Simulation summary

Ru$_{72}$B$_{28}$ (amorphous), non-spin-polarized, neighbour cutoff = sum of covalent radii + 0.45 Å; r²SCAN (remark: a learned potential made the glass); average number of B neighbors around B: 0.38; N_B-Ru (mean number of Ru around B): 7.08; N_Ru-B (mean number of B around Ru): 2.72; average number of Ru neighbors around Ru: 10.45